Simulation summary

GdZnGe (space group P63/mmc) | r²SCAN+rVV10 | net spin moment: 0.00 μB per atom
cubic BeZr (space group Pm-3m) | r2SCAN | net spin moment: 0.00 μB per atom
AlB2-type ScB2 (space group P6/mmm) | r2SCAN | net spin moment: 0.00 μB per atom
monoclinic CuLaTeSe (space group P21/c) | r²SCAN+rVV10 | net spin moment: 0.00 μB per atom